Simulation summary

| crystal | symmetry | functional | result |
|---|---|---|---|
| Ba2ZnF8 | No. 12 | r2SCAN meta-GGA | hole effective mass mh* at 5° from [001] 4.8 m_e; mh* (5° from a*) 13 m_e; hole effective mass along b 35 m_e |
| ordered K2AuI0.5Br0.5 | No. 10 | r2SCAN+rVV10 | hole effective mass along b 1.9 m_e; effective mass of holes at an angle of 14° to [10−1] 4.3 m_e; effective mass of holes at an angle of 14° to [101] 9.2 m_e |
| Ag(NH3)CN | Pbcm | r2SCAN+rVV10 | hole effective mass along the c axis 0.33 m_e; hole effective mass along b 1.4 m_e; a-axis hole mass mh,a 6.0 m_e |
| BaCuAsS3 | Pbam | r2SCAN meta-GGA | hole effective mass along b 1.1 m_e; hole effective mass along the c axis 5.2 m_e; a-axis hole mass mh,a 9.2 m_e |
| Zn2SnTa2O8 | No. 15 | r2SCAN meta-GGA | hole effective mass mh* at 16° from [001] 3.0 m_e; mh* (16° from a*) 6.8 m_e; hole effective mass along b 14 m_e |
| PuAmO3 | No. 62 | r2SCAN meta-GGA | hole effective mass along the c axis 11 m_e; hole effective mass along b 16 m_e; a-axis hole mass mh,a 21 m_e |
| Li2GaAlSi2O8·2H2O | No. 4 | r2SCAN meta-GGA | hole effective mass along b 24 m_e; [101] hole mass 27 m_e |
| K2Hf3OF12 | R-3m | r2SCAN meta-GGA | hole effective mass in the ab plane 32 m_e |
| RbAg2VO4 | No. 121 | r2SCAN meta-GGA | hole effective mass in the ab plane 1.9 m_e; hole effective mass along the c axis 0.84 m_e |
| ordered ScSI0.5Br0.5 | No. 25 | r2SCAN+rVV10 | a-axis hole mass mh,a 0.23 m_e; hole effective mass along b 1.2 m_e; hole effective mass along the c axis 3.3 m_e |
| Bi2AmO4I | No. 123 | r2SCAN meta-GGA | hole effective mass in the ab plane 18 m_e |
| AlSnO(BO3) | No. 62 | r2SCAN meta-GGA | hole effective mass along the c axis 0.84 m_e; hole effective mass along b 1.3 m_e; a-axis hole mass mh,a 2.1 m_e |
| Tl3ScU2Se6 | No. 12 | r2SCAN+rVV10 | hole effective mass along b 8.5 m_e; mh* (7° from a*) 12 m_e; hole effective mass mh* at 7° from [001] 37 m_e |
| gadolinium(III) iodide | No. 12 | r2SCAN+rVV10 | effective mass of holes at 13° to the ab-plane normal 0.67 m_e; mh* (13° from a) 2.1 m_e; hole effective mass along b 4.6 m_e |
| Ba3Pr2UAs6 | No. 12 | r2SCAN+rVV10 | mh* (8° from a*) 0.89 m_e; hole effective mass mh* at 8° from [001] 1.1 m_e; hole effective mass along b 1.4 m_e |
| RbK2Mg2Cl7 | No. 139 | r2SCAN+rVV10 | hole effective mass in the ab plane 3.9 m_e; hole effective mass along the c axis 3.5 m_e |
| Tl2BeSnF6 | No. 1 | r2SCAN meta-GGA | effective mass of holes at 18° to the ab-plane normal 1.4 m_e; effective mass of holes at an angle of 13° to [110] 2.0 m_e; effective mass of holes at an angle of 16° to [1−10] 5.0 m_e |
| InAlTe2 | I-42d | r2SCAN+rVV10 | hole effective mass in the ab plane 0.57 m_e; hole effective mass along the c axis 0.60 m_e |
| LiBaBS3 | No. 14 | r2SCAN meta-GGA | hole effective mass along b 0.78 m_e; effective mass of holes at 15° to the ab-plane normal 0.93 m_e; mh* (15° from a) 6.4 m_e |
| C12H16N6O20Zn | No. 2 | r2SCAN+rVV10 | hole effective mass along the c axis 1.6 m_e |
| FrCuPaS3 | No. 63 | r2SCAN+rVV10 | a-axis hole mass mh,a 18 m_e; hole effective mass along the c axis 48 m_e |
| Rb6Be8O11 | No. 2 | r2SCAN meta-GGA | [101] hole mass 4.0 m_e; effective mass of holes at an angle of 23° to [10−1] 28 m_e |
| ordered Mg0.5Zn0.5O | No. 26 | r2SCAN meta-GGA | a-axis hole mass mh,a 1.3 m_e; hole effective mass along the c axis 4.6 m_e; hole effective mass along b 19 m_e |
| K3TcO2(CN)4 | No. 2 | r2SCAN meta-GGA | effective mass of holes at an angle of 8° to [110] 16 m_e; effective mass of holes at an angle of 18° to [101] 24 m_e |
| Tl4IBr3 | Cmmm | r2SCAN+rVV10 | hole effective mass along the c axis 0.33 m_e; a-axis hole mass mh,a 0.37 m_e; hole effective mass along b 0.56 m_e |
| TlSbTeSe | No. 160 | r2SCAN+rVV10 | hole effective mass in the ab plane 0.15 m_e; hole effective mass along the c axis 0.11 m_e |
| BaMnMo2O8 | No. 148 | r2SCAN+U | hole effective mass in the ab plane 8.3 m_e |
| BaAcF5 | No. 15 | r2SCAN meta-GGA | mh* (18° from a*) 1.6 m_e; hole effective mass mh* at 18° from [001] 3.1 m_e |
| FeGa2VO6 | C2/c | r2SCAN+U | hole effective mass along the c axis 5.1 m_e |
| NaC3O3N3H3Cl | No. 194 | r2SCAN meta-GGA | hole effective mass along the c axis 1.1 m_e |
| ZnC4N4H2S6 | No. 60 | r2SCAN+rVV10 | hole effective mass along the c axis 4.8 m_e; a-axis hole mass mh,a 8.1 m_e |
| Si6O7Cl10 | No. 11 | r2SCAN+rVV10 | hole effective mass along b 2.9 m_e; effective mass of holes at an angle of 18° to [101] 3.1 m_e; [10−1] hole mass 16 m_e |